Simulation summary

With DFT-r2SCAN, we obtain for the Na3NiH5(1 1 1) surface [No. 63] (Na termination above Na, from the bulk band edges) a VBM depth below vacuum of 2.2 eV. With DFT-r2SCAN, we obtain for the (010) surface of Ga3AlN4 [Pm] (ending in GaAlN2 over Ga2N2, from the bulk band edges) a VBM depth below vacuum of 6.0 eV. With r²SCAN+rVV10, we obtain for the (0 1 0) face of C2H6CdO6 (cadmium formate dihydrate) [No. 14] (HO termination above O, from the bulk band edges) a VBM depth below vacuum of 7.3 eV. Calculations on the Sr2NbO3N(1 1 0) surface [No. 63] (half a plane of O termination above O, from the bulk band edges) with DFT-HSE06 yield a VBM depth below vacuum of 4.7 eV. With DFT-r2SCAN, we obtain for the (10-1) surface of CaO2 [C2/c] (ending in O over Ca, from the bulk band edges) a VBM depth below vacuum of 5.3 eV. Calculations on the (103) surface of Y2Si2O7 [P21/m] (ending in SiO2 over Y2O3, from the bulk band edges) with DFT-r2SCAN yield a VBM depth below vacuum of 6.7 eV. With DFT-r2SCAN, we obtain for the BiCuSF2(1 0 0) surface [No. 63] (BiCuSF2 termination above BiCuSF2, from the bulk band edges) a VBM depth below vacuum of 5.7 eV. With DFT-HSE06, we obtain for the Ba2CaTeO6(1 0 0) surface [No. 225] (O termination above 2 Ba, from the bulk band edges) a VBM depth below vacuum of 5.4 eV. Calculations on the tetragonal double perovskite Sr2GaSbO6(0 0 1) surface (GaSbO4 termination above Sr2O2, from the bulk band edges) with DFT-r2SCAN yield a VBM depth below vacuum of 6.3 eV. With DFT-HSE06, we obtain for the Ba3Se4I2(1 1 0) surface [No. 15] (BaI termination above Se, from the bulk band edges) a VBM depth below vacuum of 4.7 eV. With DFT-HSE06, we obtain for the BaMnBiF(1 0 0) surface [No. 129] (BaMnBiF termination above BaMnBiF, from the bulk band edges) a VBM depth below vacuum of 3.7 eV. Calculations on the (101) surface of orthorhombic Sr2Ge [Pnma] (ending in Sr over Ge, from the bulk band edges) with DFT-r2SCAN yield a VBM depth below vacuum of 2.7 eV. With DFT-r2SCAN, we obtain for the KLi3PbO4(1 2 0) surface [No. 2] (Li termination above Li, Li and 3 O, from the bulk band edges) a VBM depth below vacuum of 5.3 eV. Calculations on the Ga2AlN3(1 0 0) surface [No. 44] (Ga2AlN3 termination above Ga2AlN3, from the bulk band edges) with DFT-HSE06 yield a VBM depth below vacuum of 6.6 eV. With DFT-r2SCAN, we obtain for the Mg2CdO3(10-11) surface [No. 164] (half a plane of O termination above Cd, from the bulk band edges) a VBM depth below vacuum of 5.5 eV. Calculations on the MgZnSe2(1 0 1) surface [No. 122] (half a plane of Se termination above Zn, from the bulk band edges) with DFT-HSE06 yield a VBM depth below vacuum of 7.3 eV. With DFT-r2SCAN, we obtain for the Zn2GaO2N(1 1 0) surface [No. 36] (ZnO termination above ZnO, from the bulk band edges) a VBM depth below vacuum of 6.0 eV. Calculations on the double perovskite NaLa2OsO6(0 1 0) surface (O termination above O and La, from the bulk band edges) with DFT-HSE06 yield a VBM depth below vacuum of 5.7 eV. With r²SCAN+rVV10, we obtain for the Ba2TiS4(1 0 0) surface [No. 62] (S (out of BaS) termination above Ba (out of BaS), Ba, 2 S, S, Ti, Ti, S, 2 S, Ba, BaS, BaS and Ba, from the bulk band edges) a VBM depth below vacuum of 4.9 eV. Calculations on the CaCu2S2(0001) surface [No. 164] (Cu termination above S, from the bulk band edges) with DFT-r2SCAN yield a VBM depth below vacuum of 4.7 eV. With r²SCAN+U, we obtain for the BaNd2NiO5(0 1 1) surface [No. 71] (half a plane of Ba termination above O, from the bulk band edges) (remark: 4f levels left out) a VBM depth below vacuum of 3.1 eV. With DFT-r2SCAN, we obtain for the wolframite-type magnesium molybdate(0 0 1) surface (O termination above O and MgMo, from the bulk band edges) a VBM depth below vacuum of 8.2 eV. With DFT-r2SCAN, we obtain for the MgBe2S3(0 1 0) surface [No. 9] (MgBeS termination above S, from the bulk band edges) a VBM depth below vacuum of 6.3 eV. With DFT-HSE06, we obtain for the (001) surface of AgOF [P-1] (ending in half a plane of O over half a plane of O and Ag, from the bulk band edges) a VBM depth below vacuum of 6.0 eV. With DFT-HSE06, we obtain for the K3Zn2F7(0 0 1) surface [No. 139] (F termination above K, from the bulk band edges) a VBM depth below vacuum of 7.0 eV. With DFT-r2SCAN, we obtain for the Ba3Cu2O5(1 1 2) surface [No. 71] (half a plane of BaO termination above Cu, from the bulk band edges) a VBM depth below vacuum of 3.7 eV. Calculations on the (1 1 1) face of Ge (germanium) (Ge termination above Ge, from the bulk band edges) with DFT-r2SCAN yield a VBM depth below vacuum of 4.8 eV. In experiments on it, the ionisation energy is 4.8 eV (single crystal, (111) face, photoelectric threshold). With DFT-r2SCAN, we obtain for the (112) surface of SnF4 [I41/amd] (ending in F over F and Sn, from the bulk band edges) a VBM depth below vacuum of 10.9 eV. With DFT-HSE06, we obtain for the (001) surface of SbPO4 [P21/m] (ending in Sb over 2 O, from the bulk band edges) a VBM depth below vacuum of 6.9 eV. With DFT-r2SCAN, we obtain for the Hf3SiO8(1 1 1) surface [No. 215] (O termination above 3 O and Hf3Si, from the bulk band edges) a VBM depth below vacuum of 7.2 eV. Calculations on the Eu3As2S8(10-11) surface [No. 167] (Eu termination above S, from the bulk band edges) with r²SCAN+rVV10 yield a VBM depth below vacuum of 4.0 eV. Calculations on the C14H9CuNO5(1 0 -1) surface [No. 4] (CuO2H2 termination above C2H, from the bulk band edges) with r²SCAN+rVV10 yield a VBM depth below vacuum of 6.0 eV.